Simulation summary

Task: estimate the r²SCAN with HSE06 band edges + a polaron self-interaction correction result for Zn on Al's site in wurtzite AlN (P63mc) (remark: the host's gap may be too narrow; this method missed its lab check).
Answer: (0/-1) defect level above the top of the valence band 1.29 eV and (0/-1) defect level below the bottom of the conduction band 4.31 eV
Experimentally, AlN (wurtzite, P63mc) has a defect level above the valence band of 740 meV (film, for Zn, acceptor, photoluminescence).

Q: What does rev-vdW-DF2 give for the reaction C2H2* → 2 CH* on Rh(111) precovered with 6.0 CO per nm² (1.01 nm² cell) (remark: this method missed its lab check on clean surfaces' barriers; any barrier to entering the layer is left out)?
A: The saddle-point energy with respect to the gaseous reactant is -2.12 eV.

Q: What does r²SCAN+rVV10 with HSE06 band edges + a polaron self-interaction correction give for Ga on Ge's site in cristobalite-like GeSe2 (I-42d) (in the growth that favours it most, with chemical potentials relative to the elements of -1.74 eV for Ga and -0.9 eV for Ge) (remark: not checked against measurements)?
A: The formation energy at the VBM for charge state 0 is 0.85 eV.

Task: estimate the HSE06 on r²SCAN geometries result for an O atom (bonded to 2 In and 2 Zn; 3.30 Å from the defect) at an O vacancy (charge +2; the missing O was bonded to 1 In, 1 Ga and 2 Zn; nearest metals Zn at 2.0 Å, Zn at 2.3 Å, In at 2.6 Å, Ga at 2.6 Å and In at 3.3 Å) in amorphous In-Ga-Zn oxide (In:Ga:Zn = 3:1:2) (remark: such values missed their lab check; a learned potential made the glass; the sign means little, as η is near 1).
Answer: ¹⁷O quadrupolar coupling constant C_Q 1.33 MHz

Q: What does transition-state theory on ωB97M-V//r²SCAN+rVV10 give for HfCl4 adsorbed on a full inhibitor layer of HCOOH (bound by HCOOH + OH* → CHO2* + H2O; 6.7 per nm²), less one molecule per cell, on amorphous HfO2 with 6.7 OH per nm² (1.19 nm² cell) (remark: not checked against measurements; one patch of a glass that a learned potential made; with estimated vibrations)?
A: The Arrhenius parameter E_a of molecular desorption at 250 °C is 1.36 eV, the 150 °C rate constant for desorption as the intact molecule, as log10(k/s⁻¹) is 2.0, the 250 °C rate constant for desorption as the intact molecule, as log10(k/s⁻¹) is 5.1 and the 350 °C rate constant for desorption as the intact molecule, as log10(k/s⁻¹) is 7.2.

Q: What does r²SCAN+rVV10 give for single Cs atom on freestanding 1H-MoSe2 monolayer with an Se divacancy formed by removing the top and bottom Se atoms of one column (where the adatom comes to rest)?
A: The Bader charge of Cs is 0.86 e, the Hirshfeld moment on Cs is 0.00 Bohr magnetons, the total spin moment of the cell is 1 Bohr magnetons, the shortest cesium–selenium distance is 3.79 Å and the shortest cesium–molybdenum distance is 4.09 Å.

Task: estimate the r2SCAN result for an O atom (bonded to 3 In and 1 Zn; 3.27 Å from the defect) at interstitial H (charge -1; as H on metal; nearest metals Zn at 1.7 Å, In at 1.8 Å, Zn at 2.7 Å, Zn at 2.8 Å and Zn at 2.8 Å) in indium zinc oxide (amorphous, 1 In per 1 Zn) (remark: not checked against measurements; a learned potential made the glass; usually not the lowest form at this charge; without the cell's charged background, about 0.2 eV higher per unit of positive charge; with the core hole its sign may differ).
Answer: O 1s binding energy shift without final-state effects, relative to the O average in the defect-free film 0.38 eV and O 1s binding energy shift in the initial-state approximation, relative to the same atom without the defect 0.07 eV

Task: estimate the optB88-vdW on rev-vdW-DF2 geometries result for an ordered monolayer of the carboxylic acid C7H6O2 (R-COOH → RCOO* + ½ H2, R = phenyl) on W(110) (clean surface) (remark: this kind of calculation missed its lab check; at one density or more, a carboxylate has bent over, and binds through its carbon too).
Answer: packing density with the lowest energy per molecule among 3.54, 4.04 and 4.72 4.72 molecules/nm²

Q: What does HSE06 ΔSCF on r²SCAN+rVV10 geometries give for an O atom (in O3; bonded to O, and to C of the surface) of reacted O3 (turned into CH3O3 (with CH3 from the slab, on Si)) on SiO2(101) (α-cristobalite, 4.9 Si–CH3 nm⁻²) (surface coverage 0.61 nm⁻²) (remark: not checked against measurements; other products may be lower; less sure, as electrons probably drifted into a level that the hole pulls down)?
A: The O 1s core-level shift (CLS) from O bonded to O in the free O3 molecule is -2.65 eV.

Task: estimate the HSE06 (relaxed in HSE06) result for O vacancy in amorphous In–Ga–Zn–O with a cation ratio In:Ga:Zn of 1:4:1 (sample #1, 174 atoms) (remark: a learned potential made the glass; not checked against measurements; corrected for the glass's own relaxation; a lower path may be missing).
Answer: migration energy for long-range transport measured from the global-minimum site, charge state +2 2.25 eV

Q: What does rev-vdW-DF2//r²SCAN+rVV10 give for the reaction [C5H7O2]* + Ru(dmbd)(CO)3 → [C5H7O2]Ru(dmbd)(CO)2* + CO (Ru(dmbd)(CO)3 = tricarbonyl(2,3-dimethylbutadiene)ruthenium) at a full inhibitor layer of acetylacetone (enol) (bound by Hacac → C5H7O2* + ½ H2; 2.5 per nm²), less one molecule per cell, on bare Ru(0001) (1.57 nm² cell) (remark: not checked against measurements; a spectator ligand has slipped on or left its metal; other bonds change too)?
A: The ΔE_rxn (separated reactants → adsorbed products) is -1.23 eV.

Task: estimate the PBEsol result for substitutional Cl on the Al site in niobium trialuminide (I4/mmm) (Al on 4d in the ideal crystal, tetragonal D0_22 polymorph) (remark: not checked against measurements).
Answer: relative formation energy of Cl (most stable site = 0) under extreme Al-rich conditions, at which a native defect forms at no energy cost 2.94 eV, relative formation energy of Cl (most stable site = 0) under extreme Nb-rich conditions, at which a native defect forms at no energy cost 0.00 eV and formation energy relative to the most stable Cl site, at the midpoint of the chemical potential range 0.90 eV